Simulation summary

Mo5Nb3 in P4/mmm; DFT-PBEsol (remark: without LO-TO splitting); ω<sub>max</sub>(Γ) 264 1/cm
HfPd<sub>2</sub> in P6/mmm; N12; density of states within about 0.2 eV of the Fermi energy 0.785 states/eV per atom; average Fermi velocity 5.196 10⁵ m/s
Ti3S3Se2Te in R3, at 1 GPa; HSE06+D3(BJ); density of states within about 0.2 eV of the Fermi energy 0.147 states/eV per atom
AsNO in I2<sub>1</sub>2<sub>1</sub>2<sub>1</sub>; DFT-HSE06; calculated energy band gap 3.83 eV
HfZrTaCu in I4/mmm; DFT-HSE06; transverse elastic wave velocity in the polycrystal 2.028 km s⁻¹; θ<sub>D</sub> from elastic constants 254.4 K
CsAgPo in P4/nmm; DFT (LDA) (remark: without LO-TO splitting); ω<sub>max</sub>(Γ) 101 1/cm
CoPt2Ni in P2/m; WC; net magnetization 0.81 μ_B/atom
Ba<sub>2</sub>Au<sub>4</sub>ZnGaIn<sub>2</sub> in C222, (001) biaxial strain, ε = +2%; DFT-r2SCAN (remark: doubtful); density of states within about 0.2 eV of the Fermi energy 0.511 states/eV per atom
AgLiHgSiSe4 in I-4; DFT-HSE06; calculated energy band gap 1.55 eV
Ta4NbTiC3 in P3m1; DFT-PBEsol; formation enthalpy -0.65 eV/atom
PdAu<sub>2</sub>Sn<sub>4</sub> in R-3m; MVS; density of states within about 0.2 eV of the Fermi energy 0.375 states/eV per atom
Zr2Ag2GaAl in P-6m2; MACE-MPA-0 (machine-learned potential); bulk modulus B 101 GPa
Y<sub>2</sub>Hf<sub>2</sub>GeSi in P4mm, at the lattice parameters of Y<sub>2</sub>Ti<sub>2</sub>GeSi; DFT-HSE06; density of states within about 0.2 eV of the Fermi energy 0.586 states/eV per atom
InHBrI in R3m; rVV10; min. optical phonon freq. at Γ (imag. as negative) -369.2 1/cm
Al<sub>4</sub>NAs<sub>2</sub>P in I-4; DFT-r2SCAN (remark: doubtful); harmonic mean of the directional hole effective masses 1.207 m_e
Hf<sub>4</sub>InGeN<sub>2</sub> in P-6m2; r²SCAN+SOC; formation enthalpy -1.16 eV/atom
Sr<sub>2</sub>Sc in I4/mmm; rSCAN; average Fermi velocity 1.495 10⁵ m/s
ScIn3O4Cl2Br2 in Fmm2; DFT (LDA); formation enthalpy -2.00 eV/atom
CsLiCdF<sub>6</sub> in P312; DFT-PBEsol; formation enthalpy -1.92 eV/atom
HfMoSn<sub>2</sub>S<sub>8</sub> in C2/m, P = 1 GPa; DFT-r2SCAN; min. optical phonon freq. at Γ (imag. as negative) -71.68 1/cm
Sc<sub>2</sub>InGa<sub>3</sub>N<sub>6</sub> in P-3m1; PET-OMAD-S+D3(BJ) (machine-learned potential); second-order elastic constant C<sub>44</sub> 96.21 GPa; Poisson's ratio ν<sub>H</sub> in the Hill approximation 0.278; longitudinal acoustic velocity (polycrystalline average) 7.387 km s⁻¹; transverse elastic wave velocity in the polycrystal 4.099 km s⁻¹; θ<sub>D</sub> from elastic constants 625.1 K
HfZrNi<sub>4</sub>B<sub>4</sub> in Cmmm, shear strain of +3.6% between the [001] and [010] directions; GAM; calculated energy band gap 0.00 eV
SrAuO2 in C2/m; mBJ; calculated energy band gap 2.15 eV
NbVN2 in Imm2; HSE12s; calculated energy band gap 0.00 eV